{"formula": "AlInAuAgTe4", "sg": "I-4", "xc": "r2SCAN+rVV10", "mass density [g/cm^3]": 6.31, "E_compound − E_competing phases [meV per atom]": 30, "cohesive energy E_c [eV atom⁻¹]": 3.24}
{"formula": "CuNi6O12", "sg": "I41/amd", "xc": "DFT-r2SCAN", "mass density [g/cm^3]": 5.30, "E_compound − E_competing phases [meV per atom]": 18, "cohesive energy E_c [eV atom⁻¹]": 4.39, "total DOS at the Fermi energy [per eV per atom]": 0.10}
{"formula": "La4CON2", "sg": "R-3m", "xc": "DFT-r2SCAN", "mass density [g/cm^3]": 6.66, "E_compound − E_competing phases [meV per atom]": 98, "cohesive energy E_c [eV atom⁻¹]": 6.03, "total DOS at the Fermi energy [per eV per atom]": 0.22}
{"formula": "WUO6", "sg": "P21/c", "xc": "r2SCAN+U", "mass density [g/cm^3]": 6.50, "E_compound − E_competing phases [meV per atom]": 14}
{"formula": "kappa-Al2O3", "xc": "DFT-r2SCAN", "mass density [g/cm^3]": 3.77, "E_compound − E_competing phases [meV per atom]": 24, "cohesive energy E_c [eV atom⁻¹]": 6.43, "observed": "density 3.72 g/cm³ (κ); Al2O3 (hexagonal, R-3c): cohesive energy 6.342 eV per atom (0 K)"}
{"formula": "HgTe5", "sg": "P3221", "xc": "r2SCAN+rVV10", "mass density [g/cm^3]": 6.97, "E_compound − E_competing phases [meV per atom]": 11, "cohesive energy E_c [eV atom⁻¹]": 2.23}
{"formula": "TaNaSe2", "sg": "P63/mmc", "xc": "r2SCAN+rVV10", "mass density [g/cm^3]": 7.55, "E_compound − E_competing phases [meV per atom]": -17, "cohesive energy E_c [eV atom⁻¹]": 4.83}
{"formula": "InLiTe2", "sg": "Pmc21", "xc": "r2SCAN+rVV10", "mass density [g/cm^3]": 4.79, "E_compound − E_competing phases [meV per atom]": 6, "cohesive energy E_c [eV atom⁻¹]": 3.06, "observed": "InLiTe2 (tetragonal, I-42d): density 4.87 g/cm³"}
{"formula": "MoZnN2", "sg": "P63mc", "xc": "DFT-r2SCAN", "mass density [g/cm^3]": 7.51, "E_compound − E_competing phases [meV per atom]": 16, "cohesive energy E_c [eV atom⁻¹]": 4.58}
{"formula": "2H-ScCuO2", "sg": "P63/mmc", "xc": "DFT-r2SCAN", "mass density [g/cm^3]": 4.59, "E_compound − E_competing phases [meV per atom]": 12, "cohesive energy E_c [eV atom⁻¹]": 5.99}
{"formula": "BeLi2GeS4", "sg": "Pc", "xc": "DFT-r2SCAN", "mass density [g/cm^3]": 2.51, "E_compound − E_competing phases [meV per atom]": -10, "cohesive energy E_c [eV atom⁻¹]": 3.92}
{"formula": "NbV3O10", "sg": "P4", "xc": "r2SCAN+U", "mass density [g/cm^3]": 3.77, "E_compound − E_competing phases [meV per atom]": 13}
{"formula": "Y4Cr2NbSbO14", "sg": "C2", "xc": "r2SCAN+U", "mass density [g/cm^3]": 5.63, "E_compound − E_competing phases [meV per atom]": 11}
{"formula": "Ca2V3O8", "sg": "C2/m", "xc": "r2SCAN+U", "mass density [g/cm^3]": 3.83, "E_compound − E_competing phases [meV per atom]": 23}
{"formula": "Nb3TaSc4O16", "sg": "Pmm2", "xc": "DFT-PBEsol", "mass density [g/cm^3]": 5.26, "E_compound − E_competing phases [meV per atom]": 32}
{"formula": "TiZr6N6H2", "sg": "R-3m", "xc": "DFT-r2SCAN", "mass density [g/cm^3]": 6.79, "E_compound − E_competing phases [meV per atom]": 30, "cohesive energy E_c [eV atom⁻¹]": 6.47, "total DOS at the Fermi energy [per eV per atom]": 0.31}
{"formula": "GaIn2Li3Te6", "sg": "I-42d", "xc": "DFT-r2SCAN", "mass density [g/cm^3]": 4.66, "E_compound − E_competing phases [meV per atom]": 2, "cohesive energy E_c [eV atom⁻¹]": 2.93}
{"formula": "InGa3N4", "sg": "P-43m", "xc": "r2SCAN+rVV10", "mass density [g/cm^3]": 6.43, "E_compound − E_competing phases [meV per atom]": 53, "cohesive energy E_c [eV atom⁻¹]": 4.38}
{"formula": "Sn2Mg6NH", "sg": "Fm-3m", "xc": "DFT-r2SCAN", "mass density [g/cm^3]": 3.90, "E_compound − E_competing phases [meV per atom]": 82, "cohesive energy E_c [eV atom⁻¹]": 2.76, "total DOS at the Fermi energy [per eV per atom]": 0.03}
{"formula": "Al2WCN2", "sg": "P3m1", "xc": "DFT-PBEsol", "mass density [g/cm^3]": 7.35, "E_compound − E_competing phases [meV per atom]": 324, "total DOS at the Fermi energy [per eV per atom]": 0.20}
{"formula": "W6Mo4Tc3Al", "sg": "P4/mmm", "xc": "DFT-PBEsol", "mass density [g/cm^3]": 14.18, "E_compound − E_competing phases [meV per atom]": 19, "total DOS at the Fermi energy [per eV per atom]": 0.58}
{"formula": "In2Ta4MoSe10", "sg": "P-3m1", "xc": "rev-vdW-DF2", "mass density [g/cm^3]": 7.96, "E_compound − E_competing phases [meV per atom]": 67, "total DOS at the Fermi energy [per eV per atom]": 0.75}
{"formula": "CuRbO2", "sg": "Pmmm", "xc": "r2SCAN+U", "mass density [g/cm^3]": 4.78, "E_compound − E_competing phases [meV per atom]": 91}
{"formula": "AlZn2Hf", "sg": "P4/mmm", "xc": "DFT-PBEsol", "mass density [g/cm^3]": 8.80, "E_compound − E_competing phases [meV per atom]": -14, "total DOS at the Fermi energy [per eV per atom]": 0.29}
{"formula": "VRhO4", "sg": "I41md", "xc": "r2SCAN+U", "mass density [g/cm^3]": 5.95, "E_compound − E_competing phases [meV per atom]": 20}
{"formula": "ZnGeN2", "sg": "P-4m2", "xc": "DFT-r2SCAN", "mass density [g/cm^3]": 6.11, "E_compound − E_competing phases [meV per atom]": 50, "cohesive energy E_c [eV atom⁻¹]": 4.02}
{"formula": "Au2S", "sg": "Pn-3m", "xc": "r2SCAN+rVV10", "mass density [g/cm^3]": 9.78, "cohesive energy E_c [eV atom⁻¹]": 3.60, "observed": "density 11 g/cm³ (cubic, 298 K)"}
{"formula": "InBeAsTe", "sg": "R3m", "xc": "r2SCAN+rVV10", "mass density [g/cm^3]": 5.31, "E_compound − E_competing phases [meV per atom]": 39, "cohesive energy E_c [eV atom⁻¹]": 3.40}
{"formula": "HgS", "sg": "Pnma", "xc": "r2SCAN+rVV10", "mass density [g/cm^3]": 7.93, "E_compound − E_competing phases [meV per atom]": 25, "cohesive energy E_c [eV atom⁻¹]": 2.13, "observed": "HgS (cinnabar, P3121): density 8.12 g/cm³ (293 K); HgS (phase not stated): cohesive energy 2.04 eV per atom (298 K)"}
{"formula": "Cd3HgSe4", "sg": "Pmn21", "xc": "r2SCAN+rVV10", "mass density [g/cm^3]": 6.21, "E_compound − E_competing phases [meV per atom]": 11, "cohesive energy E_c [eV atom⁻¹]": 2.54}
{"formula": "Ir7Al", "sg": "Fm-3m", "xc": "DFT-r2SCAN", "mass density [g/cm^3]": 20.19, "E_compound − E_competing phases [meV per atom]": 11, "cohesive energy E_c [eV atom⁻¹]": 6.93, "total DOS at the Fermi energy [per eV per atom]": 0.64}
{"formula": "Ga2Na2SiP4", "sg": "P-421m", "xc": "DFT-r2SCAN", "mass density [g/cm^3]": 3.15, "E_compound − E_competing phases [meV per atom]": 96, "cohesive energy E_c [eV atom⁻¹]": 3.32}